Task: estimate the DFT-r2SCAN result for MgTa2S4 (Imm2) (remark: doubtful: the gap is so narrow that the bands may be inverted).
Answer: electron effective mass 0.46 m_0

Q: What does DFT-r2SCAN give for Ba4BiI5 (Immm)?
A: The electron effective mass is 0.44 m_0.

Task: estimate the DFT-PBEsol result for RbMgAgTe2 (I-4m2).
Answer: electron effective mass 0.16 m_0

Q: What does DFT-HSE06 give for B3 BeTe (uniaxial strain ε = +2.4% along [110])?
A: The electron effective mass is 0.36 m_0.

Task: estimate the DFT (LDA) result for NiN4H6O4 (C2/m) (at 6 GPa).
Answer: electron effective mass 1.25 m_0

Q: What does DFT-PBEsol give for MgBe3Se4 (P-43m) (-3% biaxial strain in the (001) plane)?
A: The electron effective mass is 0.42 m_0.

Q: What does DFT-r2SCAN give for ordered CdHf0.5Ti0.5O3 (R3) (+3% uniaxial deformation along [0001], cell otherwise fixed)?
A: The electron effective mass is 0.79 m_0.

Task: estimate the rVV10 result for C6H14N2 (P2_1/c).
Answer: electron effective mass 1.13 m_0

Task: estimate the DFT-PBEsol result for Tl2NbO3F (I4mm) (remark: doubtful).
Answer: electron effective mass 0.44 m_0

Task: estimate the DFT-HSE06 result for ilmenite-type ZnTiO3 (R-3) (uniaxial strain ε = -0.5% along [0001]).
Answer: electron effective mass 2.79 m_0

Task: estimate the optB88-vdW result for Rb6H4ClF (C2/m) (on the lattice of K6H4ClF).
Answer: electron effective mass 0.54 m_0

Task: estimate the DFT-r2SCAN result for NiZnC4N4 (P4_2/mcm).
Answer: electron effective mass 1.80 m_0

Task: estimate the DFT-PBEsol result for Fr2AsOF5 (I4mm) (remark: doubtful: the cell isn't fully relaxed).
Answer: electron effective mass 0.75 m_0

Q: What does HSE06+D3 give for SiCl3 (R-3) (+2.25% [1-100]/[11-20] shear strain) (remark: doubtful)?
A: The electron effective mass is 1.61 m_0.

Q: What does AM05 give for wurtzite AlAs (P63mc) (+2% uniaxial strain along [0001])?
A: The electron effective mass is 0.29 m_0.
Experimentally, unstrained AlAs (F-43m) has an electron mass of 0.35 m_e (density-of-states, approximate).

Task: estimate the DFT (LDA) result for Cs2HfBr5I (I4mm) (remark: doubtful).
Answer: electron effective mass 1.24 m_0

Q: What does N12 give for MgCu2SiS4 (I-42m)?
A: The electron effective mass is 0.30 m_0.

Task: estimate the rVV10 result for C4Cl3CoO4Sn (R3).
Answer: electron effective mass 2.55 m_0

Q: What does r2SCAN+rVV10 give for C14H10 (P2_1) (under 2 GPa) (remark: doubtful)?
A: The electron effective mass is 2.35 m_0.

Task: estimate the optB86b-vdW result for C2H8N4O3 (P2_1/c) (under 0.5 GPa).
Answer: electron effective mass 2.95 m_0

Q: What does DFT (LDA) give for ordered Mg2Sn0.5Si0.5O4 (P3m1) (uniaxial strain ε = -2% along [1-100])?
A: The electron effective mass is 0.41 m_0.

Task: estimate the DFT-r2SCAN result for Bi2GeO5 (Cmc2_1) (-3.6% uniaxial deformation along [010], cell otherwise fixed).
Answer: electron effective mass 0.50 m_0

Q: What does optB88-vdW give for C5H3Br2N (Fmm2) (remark: doubtful)?
A: The electron effective mass is 2.45 m_0.

Task: estimate the DFT (LDA) result for CaSi4O4 (I4_1/amd).
Answer: electron effective mass 1.11 m_0

Q: What does DFT-r2SCAN give for orthorhombic WSnO4 (+3.6% [010]/[001] shear strain)?
A: The electron effective mass is 2.64 m_0.

Task: estimate the DFT-r2SCAN result for PbHfSiO5 (C2/c) (remark: doubtful).
Answer: electron effective mass 1.38 m_0

Task: estimate the DFT (LDA) result for Mg2PbCl6 (P-31m) (+1.5% biaxial strain in the (0001) plane).
Answer: electron effective mass 0.83 m_0

Task: estimate the DFT-r2SCAN result for Mg2V2O7 (C2/m) (remark: doubtful).
Answer: electron effective mass 2.30 m_0

Task: estimate the TM result for ordered Ta1.5Nb0.5O5 (Cm) (under 4 GPa) (remark: doubtful).
Answer: electron effective mass 0.64 m_0

Task: estimate the DFT-r2SCAN result for LaInS3 (Cmc2_1).
Answer: electron effective mass 0.46 m_0

Task: estimate the DFT-r2SCAN result for Li2YbYF8 (I-4).
Answer: electron effective mass 0.62 m_0

Task: estimate the DFT-HSE06 result for K4WO5 (I4) ((110) plane strained biaxially by +2%).
Answer: electron effective mass 0.69 m_0